Computed values

Crystal  Symmetry  Case  Functional  Remark  Result
3C-SiC  F-43m  C on Si's site next to interstitial H, in its lowest form at each charge  DD-r2SCAN  not checked against measurements  lowest eigenvalue of the elastic dipole tensor in charge state +1, with the Fermi level at the VBM (positive for lattice expansion) -13.8 eV; intermediate principal value of the elastic dipole tensor (positive = expansive) for charge state +1, Fermi level at the VBM -13.8 eV; P_max(q = +1, EF = E_VBM), largest eigenvalue of the elastic dipole tensor (positive = expansion) 11.7 eV
gas-phase dissociative attachment (e + MoCl5(NH2) → NH2⁻ + MoCl5)  -  -  PBE0-D3(BJ)//ωB97X-D3(BJ)  not checked against measurements  reaction threshold energy from thermochemistry at 0 K 0.84 eV
Cu(111) (clean surface)  -  reaction AlMe2(OiPr) → C5H12AlO* + H* (by C-H scission; AlMe2(OiPr) = isopropoxodimethylaluminium), 0.88 nm² surface unit cell, gas-phase pressure of 10 Pa  transition-state theory on r2SCAN+rVV10  this method missed its lab check on sticking probabilities  Arrhenius activation energy Ea with the adsorbed state as initial state, T = 250 °C 0.67 eV; log10 A (s⁻¹), reaction from the adsorbed state, 250 °C 12.8; log10 of the forward rate constant from the adsorbed state (s⁻¹) at 250 °C 6.4; log10 of the backward rate constant (s⁻¹) at 250 °C 10.4; base-10 logarithm of the reactive sticking coefficient, 250 °C 0.0
underdense amorphous InGaZnO4 of density 5.53 g/cm³  -  O atom (bonded to 2 Ga and 1 Zn; 2.82 Å from the defect) at an O vacancy holding one H (charge -1; as H on metal; the missing O was bonded to 1 In, 1 Ga and 1 Zn; nearest metals Ga at 1.8 Å, Zn at 1.9 Å, In at 2.6 Å, Ga at 2.8 Å and Ga at 3.4 Å)  HSE06 on r2SCAN geometries  such values missed their lab check; a learned potential made the glass; metals trap two of the electrons, and in HSE06 such forms are almost never as stable as charge +1  ¹⁷O quadrupolar coupling constant C_Q 5.78 MHz